When N at the Σ5 (210)[001] symmetric tilt grain boundary in fcc Cu (one solute atom per 0.86 nm²) is calculated with r2SCAN (remark: this method missed its lab check), the min E<sub>seg</sub> vs. interstitial solute in bulk Cu (E<sub>seg</sub> < 0: segregation favored) is -0.78 eV.